First-principles data

Zn2Y3Si4 (C2/m) was studied in DFT-r2SCAN, where its shear modulus equals 72.3 GPa, its tensile modulus equals 174 GPa, its Poisson's ratio equals 0.20, its ρ equals 4.91 g/cm3, its bulk modulus equals 94.0 GPa and its universal anisotropy equals 0.17.